At the HISS level, In2Au4SbBi [Fmmm] (remark: doubtful: it relaxed to a cell whose proportions differ from the given one's by over 8%) shows a mean density of states in a window of roughly ±0.2 eV centred on E<sub>F</sub> of 0.304 states/eV per atom.
According to r2SCAN, Ca<sub>4</sub>GeS<sub>5</sub> [#79] has a low-frequency dielectric constant of 41.
According to mBEEF, Ni<sub>8</sub>Li<sub>3</sub>Cu [#164] has a mean density of states in a window of roughly ±0.4 eV centred on E<sub>F</sub> of 0.650 states/eV per atom, a spin polarisation in the vicinity of the Fermi level of -55.55 % and a maximum spin magnetic moment on a single atom of 0.733 Bohr magnetons.
At the DSH level, rhombohedral Al<sub>4</sub>C<sub>3</sub> (-1% [1-100] uniaxial strain) shows a computed electronic band gap of 2.2 eV. In the lab, unstrained Al4C3 (R-3m) shows a band gap of 3.0 eV (approximate value).